| crystal | symmetry | case | functional | remark | result |
|---|---|---|---|---|---|
| BaMgO8Si2Zn2 | P-3 | - | SevenNet-l3i5 (machine-learned potential) | - | lowest zone-centre optic mode frequency (negative when imaginary) 102.8 cm-1 |
| GaNbO6Pb2 | P4/mmm | - | PBEsol | - | lowest zone-centre optic mode frequency (negative when imaginary) -120.7 cm-1 |
| Ir4NiSi2 | R-3m | +4.5% biaxial strain in the (0001) plane | PBEsol | - | lowest zone-centre optic mode frequency (negative when imaginary) 87.80 cm-1 |
| FeCu4S4 | I-42m | +1% uniaxial strain along [001] | PBEsol | - | lowest zone-centre optic mode frequency (negative when imaginary) 84.71 cm-1 |
| LiORb | F-43m | - | SevenNet-0 (machine-learned potential) | - | lowest zone-centre optic mode frequency (negative when imaginary) -151.7 cm-1 |
| AuBa2BrO2 | R-3m | - | r2SCAN | - | lowest zone-centre optic mode frequency (negative when imaginary) 42.66 cm-1; average κL at 300 K 2.946 W/mK; lattice thermal conductivity κ⊥ (normal to c) at 300 K 3.166 W/mK; lattice thermal conductivity parallel to c (300 K) 2.505 W/mK; isotopically pure lattice thermal conductivity κ_pure at 300 K, averaged over x, y and z 2.958 W/mK |
| Cd2O6SrW | C2/m | - | PET-OMAD-S+D3(BJ) (machine-learned potential) | - | lowest zone-centre optic mode frequency (negative when imaginary) 57.38 cm-1 |
| HfZn2Ge | P4/mmm | - | PET-MAD-S 1.6 (machine-learned potential) | - | lowest zone-centre optic mode frequency (negative when imaginary) 81.26 cm-1 |
| AlB4N5 | I-4m2 | -2% uniaxial strain along [110] | PBEsol | - | lowest zone-centre optic mode frequency (negative when imaginary) 236.2 cm-1; average κL at 300 K 258.5 W/mK; lattice thermal conductivity κ⊥ (normal to c) at 300 K 319.3 W/mK; isotopically pure lattice thermal conductivity κ_pure at 300 K, averaged over x, y and z 299.9 W/mK |
| Cu2InGaSe4 | I-4 | - | PBEsol | - | lowest zone-centre optic mode frequency (negative when imaginary) 58.91 cm-1; average κL at 300 K 7.151 W/mK; lattice thermal conductivity κ⊥ (normal to c) at 300 K 7.156 W/mK; lattice thermal conductivity parallel to c (300 K) 7.142 W/mK; isotopically pure lattice thermal conductivity κ_pure at 300 K, averaged over x, y and z 7.213 W/mK |
| As2CdMgP2Sn2 | P1 | -1.5% uniaxial strain along [100] | PBEsol | - | lowest zone-centre optic mode frequency (negative when imaginary) 54.07 cm-1 |
| La3SeS2 | P-3m1 | - | PBEsol | - | lowest zone-centre optic mode frequency (negative when imaginary) 92.57 cm-1; phonon-limited basal-plane resistivity at 300 K 19.38 micro-ohm cm; ρph(300 K) along c 18.76 micro-ohm cm; dimensionless electron–phonon coupling λel-ph 0.347; electronic MFP λe (T = 300 K) 7.535 nm |
| Ba2Bi2O2Se3 | C2/m | - | MACE-MPA-0 (machine-learned potential) | - | lowest zone-centre optic mode frequency (negative when imaginary) 46.72 cm-1 |
| Si3Sn2 | Cm | - | PBEsol | - | lowest zone-centre optic mode frequency (negative when imaginary) 28.95 cm-1 |
| Cd4BeTe5 | Imm2 | - | PBEsol | - | lowest zone-centre optic mode frequency (negative when imaginary) 29.94 cm-1 |
| Ba2LaRuO6 | P-1 | -0.5% biaxial strain in the (100) plane | PBEsol | not the ground state | lowest zone-centre optic mode frequency (negative when imaginary) 38.56 cm-1 |
| As4GaIn3 | P-4m2 | +1.5% biaxial strain in the (110) plane | AM05 | - | lowest zone-centre optic mode frequency (negative when imaginary) 48.80 cm-1 |
| MoP | P-6m2 | +1.6% uniaxial strain along [1-100] | r2SCAN | - | lowest zone-centre optic mode frequency (negative when imaginary) 391.8 cm-1 |
| Au2HfIn | Fm-3m | - | r2SCAN | - | lowest zone-centre optic mode frequency (negative when imaginary) 84.03 cm-1; dimensionless electron–phonon coupling λel-ph 0.490; electronic MFP λe (T = 300 K) 7.233 nm |
| CaF5Zn | C2/c | on the lattice of SrZnF5 | r2SCAN | - | lowest zone-centre optic mode frequency (negative when imaginary) 77.85 cm-1 |
| Mo5W3 | P4/mmm | on the lattice of W3Cr5 | HSE06 | - | lowest zone-centre optic mode frequency (negative when imaginary) 94.68 cm-1 |
| Al3GaP3Sb | Cm | -1% uniaxial strain along [010] | GFN1-xTB (tight binding) | - | lowest zone-centre optic mode frequency (negative when imaginary) 30.20 cm-1 |
| 4H-Au | - | - | HSE06 | - | lowest zone-centre optic mode frequency (negative when imaginary) 30.21 cm-1 |
| Li2Hg2PSb | R3m | - | LDA | - | lowest zone-centre optic mode frequency (negative when imaginary) 21.59 cm-1 |